Calculated properties

C40 niobium disilicide (P6₄22) by r²SCAN => magnetic moment 0.0 μB per atom
Ba5Al4Ge2O7 (P-31c) by r²SCAN => formation enthalpy -2.4 eV/atom
As₂Ge₂Te₅ (0001) (P3̄m1) by r²SCAN+rVV10 => semilocal electron affinity χ = E_vac − EC 4.38 eV, semilocal ionisation potential IP = E_vac − EV 4.61 eV
B3CN3 (Cc) by r²SCAN => bulk modulus B 130 GPa
Ba₆Br₄HLu₃MgO₉ (Amm2) by HSEsol => mean atomic volume 19 Å³ per atom
HgMo₂Te₄ (P3̄m1) by r²SCAN+rVV10 => mean atomic volume 26 Å³ per atom
Ba₂BiLi₃O₉RaY₂ (C222₁) by r²SCAN => computed electronic band gap 2.9 eV
W2As3S4 (P312), (10-13) surface by r²SCAN+rVV10 (remark: may be polar) => surface formation energy 0.8 J m⁻²
lithium orthoniobate (Li₃NbO₄) (I4̄2m) by r²SCAN => magnetic moment 0.0 μB per atom
MgNa₆O₁₆S₄ (C2) by r²SCAN+rVV10 => formation enthalpy -2.0 eV/atom
N₁₀Zr₉ (P6₃/mmc) by r²SCAN => bulk modulus B 234 GPa
NbPd2 (I4/mmm) by r²SCAN => modulus of rigidity (G) 50 GPa, Young's modulus E 138 GPa